Q: What does r²SCAN+rVV10 give for adsorbed Co(CO)3(NO) on amorphous HfO2 at an OH coverage of 6.7 groups per nm² (coverage 0.84 per nm², intact) (remark: one small patch, and a learned potential made the glass)?
A: The distortion energy of the surface on adsorption is 0.03 eV, the adsorbate preparation energy is 0.06 eV, the interaction energy (E_int) of the distorted fragments, adsorbate and surface is -0.78 eV and the adsorption energy contribution from nonlocal vdW correlation is -0.45 eV.

Task: estimate the r²SCAN+rVV10 result for Mo(C6H6)2 on the bare Cu2O(111) surface (coverage 0.81 per nm², intact) (remark: at best metastable, as a reacted form is lower in r2SCAN+rVV10).
Answer: distortion energy of the surface on adsorption 0.46 eV, adsorbate preparation energy 0.12 eV, interaction energy (E_int) of the distorted fragments, adsorbate and surface -1.95 eV and adsorption energy contribution from nonlocal vdW correlation -0.59 eV

Task: estimate the r²SCAN+rVV10 result for SO2 adsorbed on α-cristobalite SiO2(101) with 2.4 OSiMe3 and 2.4 OH per nm² (coverage 0.61 per nm², intact) (remark: distant slab atoms move, so it may depend on the cell's size; one of several forms of this termination; at best metastable, as a reacted form is lower in r2SCAN+rVV10).
Answer: distortion energy of the surface on adsorption 0.13 eV, adsorbate preparation energy 0.01 eV, interaction energy (E_int) of the distorted fragments, adsorbate and surface -0.69 eV, adsorption energy contribution from nonlocal vdW correlation -0.26 eV, adsorption-induced change in zero-point energy 0.04 eV and highest-frequency harmonic mode of the adsorbate 1330 1/cm

Q: What does r²SCAN+rVV10 give for ZrCp2Cl2 adsorbed on hydroxylated α-Al2O3(0001), with 15.3 bridging OH per nm² (coverage 0.73 per nm², intact)?
A: The distortion energy of the surface on adsorption is 0.07 eV, the adsorbate preparation energy is 0.02 eV, the interaction energy (E_int) of the distorted fragments, adsorbate and surface is -1.11 eV and the adsorption energy contribution from nonlocal vdW correlation is -0.54 eV.

Q: What does r²SCAN+rVV10 give for Hf(MeCp)2Me(OMe) adsorbed on β-Si3N4(0001) with 6.0 NH2 and 6.0 NH per nm² (coverage 0.67 per nm², intact)?
A: The distortion energy of the surface on adsorption is 0.03 eV, the adsorbate preparation energy is 0.02 eV, the interaction energy (E_int) of the distorted fragments, adsorbate and surface is -0.87 eV and the adsorption energy contribution from nonlocal vdW correlation is -0.59 eV.

Q: What does r²SCAN+rVV10 give for WOCl4 on Ru(0001) with every fcc hollow filled by H (coverage 0.99 per nm², intact)?
A: The distortion energy of the surface on adsorption is 0.00 eV, the adsorbate preparation energy is 0.01 eV, the interaction energy (E_int) of the distorted fragments, adsorbate and surface is -0.73 eV, the adsorption energy contribution from nonlocal vdW correlation is -0.52 eV, the adsorption-induced change in zero-point energy is 0.01 eV and the highest-frequency harmonic mode of the adsorbate is 1062 1/cm.

Task: estimate the r²SCAN+rVV10 result for MoF6 adsorbed on a bare CoSi2(111) slab with a Si-Co-Si surface trilayer (coverage 0.91 per nm², intact) (remark: partly dissociated, with a bond stretched by over 18%; distant slab atoms move, so it may depend on the cell's size; at best metastable, as a reacted form is lower in r2SCAN+rVV10).
Answer: distortion energy of the surface on adsorption 0.61 eV, adsorbate preparation energy 4.49 eV, interaction energy (E_int) of the distorted fragments, adsorbate and surface -8.02 eV and adsorption energy contribution from nonlocal vdW correlation -0.40 eV

Task: estimate the r²SCAN+rVV10 result for CF2 adsorbed on bare θ-TaN(0001), ending in Ta (coverage 1.12 per nm², intact) (remark: the surface is metastable, as it has a lower form; at best metastable, as a reacted form is lower in r2SCAN+rVV10).
Answer: distortion energy of the surface on adsorption 0.15 eV, adsorbate preparation energy 0.92 eV, interaction energy (E_int) of the distorted fragments, adsorbate and surface -4.46 eV, adsorption energy contribution from nonlocal vdW correlation -0.25 eV, adsorption-induced change in zero-point energy 0.02 eV and highest-frequency harmonic mode of the adsorbate 714 1/cm

Task: estimate the r²SCAN+rVV10 result for AlMe2(OiPr) adsorbed on bare AlN(10-10) (coverage 0.59 per nm², intact) (remark: at best metastable, as a reacted form is lower in r2SCAN+rVV10).
Answer: distortion energy of the surface on adsorption 0.38 eV, adsorbate preparation energy 1.21 eV, interaction energy (E_int) of the distorted fragments, adsorbate and surface -5.68 eV and adsorption energy contribution from nonlocal vdW correlation -0.52 eV

Task: estimate the r²SCAN+rVV10 result for NH3 adsorbed on H-terminated diamond(111) (one H per surface C) (coverage 1.14 per nm², intact).
Answer: distortion energy of the surface on adsorption 0.00 eV, adsorbate preparation energy 0.00 eV, interaction energy (E_int) of the distorted fragments, adsorbate and surface -0.14 eV, adsorption energy contribution from nonlocal vdW correlation -0.08 eV, adsorption-induced change in zero-point energy 0.02 eV and highest-frequency harmonic mode of the adsorbate 3582 1/cm

Q: What does r²SCAN+rVV10 give for AlMe3 adsorbed on bare Al(111) (coverage 0.91 per nm², intact)?
A: The distortion energy of the surface on adsorption is 0.00 eV, the adsorbate preparation energy is 0.41 eV, the interaction energy (E_int) of the distorted fragments, adsorbate and surface is -1.09 eV and the adsorption energy contribution from nonlocal vdW correlation is -0.33 eV.

Task: estimate the r²SCAN+rVV10 result for MeOH adsorbed on bare NiSi(010), in the setting Pnma, whose b is the shortest axis (coverage 0.89 per nm², intact) (remark: the thin slab distorts; the surface is metastable, as it has a lower form).
Answer: distortion energy of the surface on adsorption 0.05 eV, adsorbate preparation energy 0.11 eV, interaction energy (E_int) of the distorted fragments, adsorbate and surface -1.27 eV, adsorption energy contribution from nonlocal vdW correlation -0.22 eV, adsorption-induced change in zero-point energy 0.03 eV and highest-frequency harmonic mode of the adsorbate 3163 1/cm

Task: estimate the r²SCAN+rVV10 result for atomic S on mono-H-terminated Si(111) (coverage 0.87 per nm²) (remark: at best metastable, as a reacted form is lower in r2SCAN+rVV10; a bond of the surface opens).
Answer: distortion energy of the surface on adsorption 2.25 eV, interaction energy (E_int) of the distorted fragments, adsorbate and surface -5.30 eV, adsorption energy contribution from nonlocal vdW correlation -0.15 eV, adsorption-induced change in zero-point energy 0.05 eV and highest-frequency harmonic mode of the adsorbate 565 1/cm

Q: What does r²SCAN+rVV10 give for HF adsorbed on freestanding monolayer h-BN (coverage 0.74 per nm², intact)?
A: The distortion energy of the surface on adsorption is 0.02 eV, the adsorbate preparation energy is 0.02 eV, the interaction energy (E_int) of the distorted fragments, adsorbate and surface is -0.26 eV, the adsorption energy contribution from nonlocal vdW correlation is -0.05 eV, the adsorption-induced change in zero-point energy is 0.06 eV and the highest-frequency harmonic mode of the adsorbate is 3727 1/cm.

Q: What does r²SCAN+rVV10 give for benzene adsorbed on bare W(110) (coverage 0.88 per nm², intact)?
A: The distortion energy of the surface on adsorption is 0.28 eV, the adsorbate preparation energy is 1.89 eV, the interaction energy (E_int) of the distorted fragments, adsorbate and surface is -5.10 eV and the adsorption energy contribution from nonlocal vdW correlation is -0.69 eV.

Q: What does r²SCAN+rVV10 give for SiH4 on Co(0001) with every fcc hollow filled by H (coverage 1.19 per nm², intact)?
A: The distortion energy of the surface on adsorption is 0.00 eV, the adsorbate preparation energy is 0.00 eV, the interaction energy (E_int) of the distorted fragments, adsorbate and surface is -0.21 eV, the adsorption energy contribution from nonlocal vdW correlation is -0.15 eV, the adsorption-induced change in zero-point energy is 0.02 eV and the highest-frequency harmonic mode of the adsorbate is 2234 1/cm.

Task: estimate the r²SCAN+rVV10 result for Hf(NMe2)4 adsorbed on bare Ge(100), with buckled dimers (p(2×2)) (coverage 0.78 per nm², intact).
Answer: distortion energy of the surface on adsorption 0.57 eV, adsorbate preparation energy 2.38 eV, interaction energy (E_int) of the distorted fragments, adsorbate and surface -5.87 eV and adsorption energy contribution from nonlocal vdW correlation -0.89 eV

Q: What does r²SCAN+rVV10 give for CoCp2 adsorbed on bare Cu(111) (coverage 1.14 per nm², intact)?
A: The distortion energy of the surface on adsorption is 0.01 eV, the adsorbate preparation energy is 0.08 eV, the interaction energy (E_int) of the distorted fragments, adsorbate and surface is -1.19 eV and the adsorption energy contribution from nonlocal vdW correlation is -0.54 eV.

Q: What does r²SCAN+rVV10 give for NH3 on GaN(0001) with F:top-Ga = 3:4 (coverage 0.95 per nm², intact) (remark: the slab has an unscreened polarization field; a bond of the surface opens)?
A: The distortion energy of the surface on adsorption is 0.80 eV, the adsorbate preparation energy is 0.02 eV, the interaction energy (E_int) of the distorted fragments, adsorbate and surface is -3.38 eV, the adsorption energy contribution from nonlocal vdW correlation is -0.13 eV, the adsorption-induced change in zero-point energy is 0.15 eV and the highest-frequency harmonic mode of the adsorbate is 3521 1/cm.

Q: What does r²SCAN+rVV10 give for hexafluoroacetylacetone (enol) adsorbed on TiN(111), with a full layer of O in the places of the next N, and H on one O in three (coverage 1.08 per nm², intact) (remark: an idealized termination; a bond of the surface opens)?
A: The distortion energy of the surface on adsorption is 2.93 eV, the adsorbate preparation energy is 1.30 eV, the interaction energy (E_int) of the distorted fragments, adsorbate and surface is -5.53 eV and the adsorption energy contribution from nonlocal vdW correlation is -0.45 eV.

Task: estimate the r²SCAN+rVV10 result for Zr(NMe2)4 adsorbed on bare C54-TiSi2(001) (coverage 0.64 per nm², intact) (remark: the thin slab distorts; the surface is metastable, as it has a lower form; a bond of the surface opens).
Answer: distortion energy of the surface on adsorption 0.93 eV, adsorbate preparation energy 2.30 eV, interaction energy (E_int) of the distorted fragments, adsorbate and surface -6.85 eV and adsorption energy contribution from nonlocal vdW correlation -1.04 eV

Task: estimate the r²SCAN+rVV10 result for GaCl3 adsorbed on bare wurtzite ZnO(10-10) (coverage 0.75 per nm², intact).
Answer: distortion energy of the surface on adsorption 1.73 eV, adsorbate preparation energy 1.98 eV, interaction energy (E_int) of the distorted fragments, adsorbate and surface -6.82 eV, adsorption energy contribution from nonlocal vdW correlation -0.48 eV, adsorption-induced change in zero-point energy 0.03 eV and highest-frequency harmonic mode of the adsorbate 332 1/cm

Q: What does r²SCAN+rVV10 give for SiH2Cl2 on chlorinated rutile TiO2(110) (2.6 terminal Cl and 2.6 bridging Cl per nm²) (coverage 0.87 per nm², intact) (remark: at best metastable, as a reacted form is lower in r2SCAN+rVV10)?
A: The distortion energy of the surface on adsorption is 0.07 eV, the adsorbate preparation energy is 0.01 eV, the interaction energy (E_int) of the distorted fragments, adsorbate and surface is -0.80 eV, the adsorption energy contribution from nonlocal vdW correlation is -0.41 eV, the adsorption-induced change in zero-point energy is 0.03 eV and the highest-frequency harmonic mode of the adsorbate is 2320 1/cm.

Q: What does r²SCAN+rVV10 give for MeOH adsorbed on bare NiAl(110) (coverage 1.08 per nm², intact)?
A: The distortion energy of the surface on adsorption is 0.06 eV, the adsorbate preparation energy is 0.04 eV, the interaction energy (E_int) of the distorted fragments, adsorbate and surface is -0.91 eV, the adsorption energy contribution from nonlocal vdW correlation is -0.19 eV, the adsorption-induced change in zero-point energy is 0.05 eV and the highest-frequency harmonic mode of the adsorbate is 3615 1/cm.

Q: What does r²SCAN+rVV10 give for HexSH adsorbed on bare Mo(110) (coverage 0.89 per nm², intact) (remark: at best metastable, as a reacted form is lower in r2SCAN+rVV10)?
A: The distortion energy of the surface on adsorption is 0.10 eV, the adsorbate preparation energy is 0.07 eV, the interaction energy (E_int) of the distorted fragments, adsorbate and surface is -2.40 eV and the adsorption energy contribution from nonlocal vdW correlation is -0.68 eV.

Task: estimate the r²SCAN+rVV10 result for HfCl4 adsorbed on bare Nb(110) (coverage 0.81 per nm², intact) (remark: partly dissociated, with a bond stretched by over 18%; at best metastable, as a reacted form is lower in r2SCAN+rVV10).
Answer: distortion energy of the surface on adsorption 0.55 eV, adsorbate preparation energy 3.76 eV, interaction energy (E_int) of the distorted fragments, adsorbate and surface -7.69 eV, adsorption energy contribution from nonlocal vdW correlation -0.74 eV, adsorption-induced change in zero-point energy 0.00 eV and highest-frequency harmonic mode of the adsorbate 286 1/cm

Q: What does r²SCAN+rVV10 give for OH on the bare GaAs(110) surface (coverage 0.74 per nm², intact)?
A: The distortion energy of the surface on adsorption is 1.12 eV, the adsorbate preparation energy is 0.00 eV, the interaction energy (E_int) of the distorted fragments, adsorbate and surface is -3.75 eV, the adsorption energy contribution from nonlocal vdW correlation is -0.08 eV, the adsorption-induced change in zero-point energy is 0.12 eV and the highest-frequency harmonic mode of the adsorbate is 3769 1/cm.

Task: estimate the r²SCAN+rVV10 result for adsorbed HCOOH on 4H-SiC(0001):H with every surface Si site bearing one H (coverage 1.02 per nm², intact).
Answer: distortion energy of the surface on adsorption 0.00 eV, adsorbate preparation energy 0.00 eV, interaction energy (E_int) of the distorted fragments, adsorbate and surface -0.18 eV, adsorption energy contribution from nonlocal vdW correlation -0.11 eV, adsorption-induced change in zero-point energy 0.01 eV and highest-frequency harmonic mode of the adsorbate 3627 1/cm

Task: estimate the r²SCAN+rVV10 result for Mo(NtBu)2(NMe2)2 adsorbed on bare RuO2(110) (coverage 0.85 per nm², intact) (remark: partly dissociated, with a bond stretched by over 18%; the slab's magnetism is unchecked; the slab's magnetism is probably much exaggerated; at best metastable, as a reacted form is lower in r2SCAN+rVV10).
Answer: distortion energy of the surface on adsorption 1.91 eV, adsorbate preparation energy 4.22 eV, interaction energy (E_int) of the distorted fragments, adsorbate and surface -9.37 eV and adsorption energy contribution from nonlocal vdW correlation -1.61 eV

Q: What does r²SCAN+rVV10 give for tBuOH adsorbed on bare Ir(111) (coverage 0.98 per nm², intact)?
A: The distortion energy of the surface on adsorption is 0.04 eV, the adsorbate preparation energy is 0.07 eV, the interaction energy (E_int) of the distorted fragments, adsorbate and surface is -1.11 eV and the adsorption energy contribution from nonlocal vdW correlation is -0.48 eV.

Task: estimate the r²SCAN+rVV10 result for adsorbed HF on amorphous InGaZnO4 at an OH coverage of 6.9 groups per nm² (coverage 0.86 per nm², intact) (remark: one small patch, and a learned potential made the glass; the surface is metastable, as it has a lower form; at best metastable, as a reacted form is lower in r2SCAN+rVV10; a bond of the surface opens).
Answer: distortion energy of the surface on adsorption 0.43 eV, adsorbate preparation energy 0.47 eV, interaction energy (E_int) of the distorted fragments, adsorbate and surface -1.87 eV, adsorption energy contribution from nonlocal vdW correlation -0.07 eV, adsorption-induced change in zero-point energy 0.04 eV and highest-frequency harmonic mode of the adsorbate 1606 1/cm

Task: estimate the r²SCAN+rVV10 result for pyridine adsorbed on hydroxylated monoclinic ZrO2(-111), with 4.5 bridging OH per nm² (coverage 0.75 per nm², intact).
Answer: distortion energy of the surface on adsorption 0.17 eV, adsorbate preparation energy 0.01 eV, interaction energy (E_int) of the distorted fragments, adsorbate and surface -1.37 eV and adsorption energy contribution from nonlocal vdW correlation -0.34 eV